crystal & system & functional & remark & log10 of the reactive sticking coefficient at 300 °C, neglecting site blocking by the layer \\
\hline
the reaction TiCpCl3* → Ti(cyclo[CCHCHCHCH])Cl3* + H* on Si-terminated C54-TiSi2(111) precovered with 8.8 Cl per nm² & 1.36 nm² cell & harmonic transition-state theory on r²SCAN+rVV10//rev-vdW-DF2 & the same calculation in rev-vdW-DF2 missed its lab check on clean surfaces' barriers; the barrier may be too high, as the path starts above the reactants' lowest state; the surface itself rearranges; counts from the reactant's rearranged layer; the top may be too high, as its layer is in a higher form than the reactant's; the search may have missed a lower arrangement of the layer; may include a further rebuilding of the surface; may be too fast, as any rise to the separated fragments isn't counted & -22.6 \\